DFT results

ordered In0.5Ga0.5As0.5Sb0.5 in R3m was studied in PBE, where its volume equals 29.7 Å3/atom.